Calculated properties

With dielectric-dependent PBE0, we obtain for the GaN–Al0.6Ge0.4O1.7 interface (remark: a learned potential made the glass) a calculated insulator gap of 6.77 eV.

Calculations on the 4H-SiC–GaTaO4 interface with dielectric-dependent PBE0 (remark: a learned potential made the glass) yield a calculated insulator gap of 6.10 eV.